Calculated properties

| Crystal | Space group | Case | Functional | Remark | Result |
|---|---|---|---|---|---|
| Si5CGe4 | I-4 | - | DFT-r2SCAN | - | calculated largest Eg near the Fermi energy 0.832 eV; calculated occupied-unoccupied gap 0.832 eV |
| Al7GaN4P4 | P1, No. 1 | - | DFT-HSE06 | - | formation enthalpy -0.82 eV/atom |
| Y2MnIr4Si3 | P-4m2 | Sc substituting for Y, 1 in 8 | PBEsol+DMFT | not the ground state | largest local d moment surviving at long times in the paramagnet 3.172 Bohr magnetons; largest equal-time local magnetic moment of any d shell 3.424 Bohr magnetons |
| Nb2WCN2 | P-6m2, No. 187 | neutral Nb vacancy defect (Vac(Nb)), periodic cell with 24 atoms | SCAN | - | electronic DOS in a window of about ±0.4 eV centered on the Fermi energy 0.207 states/eV per atom |
| InGa3 | I4/mmm, No. 139 | (100) slab, 4.1 Å thick layer | DFT-HSE06 | - | calculated VBM–CBM gap 0.00 eV |
| 6H-BaFeO3 | - | neutral Ba vacancy defect (Vac(Ba)) (site 2 of 2), periodic cell with 30 atoms | DFT-r2SCAN | - | electronic DOS in a window of about ±0.4 eV centered on the Fermi energy 0.095 states/eV per atom; spin polarisation near the Fermi level -86.20 %; total spin magnetic moment of the cell 22 Bohr magnetons; largest local magnetic moment (spin contribution) 3.844 Bohr magnetons |
| SnTe2 | C2/m, No. 12 | - | r2SCAN+rVV10 | - | electronic DOS in a window of about ±0.4 eV centered on the Fermi energy 0.502 states/eV per atom |
| CuIrS2 | P2_1/m, No. 11 | - | DFT-PBEsol | - | bulk elastic modulus 124 GPa |
| Zr2NiAsP | P63/mmc | - | DFT (LDA) | - | electronic DOS in a window of about ±0.4 eV centered on the Fermi energy 0.286 states/eV per atom |
| Pd4Ni5 | I4/mmm, No. 139 | - | MEAM (force field) | - | G_Hill 67.73 GPa; E_VRH 181.4 GPa; C11 294.8 GPa; C12 105.5 GPa; C13 160.8 GPa; C33 246.1 GPa |
| AgCdGaTe3 | Cm, No. 8 | - | HISS+SOC | - | calculated VBM–CBM gap 0.83 eV |
| BaSrMg2In6 | C222, No. 21 | - | DFT-HSE06 | - | bulk elastic modulus 39 GPa |